SevenNet-0 (machine-learned potential) run on rhombohedral Sc2InO (scandium indium oxide) in R-3m, #166 (remark: doubtful: it relaxed to a cell whose proportions differ from the given one's by over 8%) finished: C44 = 39.69 GPa, polycrystalline Poisson's ratio ν (Hill average) = 0.384, longitudinal wave speed cL in a polycrystal = 5.103 km s⁻¹, transverse wave speed cT in a polycrystalline solid = 2.218 km s⁻¹, elastic Debye temperature θD = 291.6 K
MACE-MPA-0 (machine-learned potential) run on tetragonal Y2NiPtC (yttrium nickel platinum carbide) in P4/mmm, #123 finished: C44 = 30.51 GPa, polycrystalline Poisson's ratio ν (Hill average) = 0.322, longitudinal wave speed cL in a polycrystal = 4.653 km s⁻¹, transverse wave speed cT in a polycrystalline solid = 2.383 km s⁻¹, elastic Debye temperature θD = 303.8 K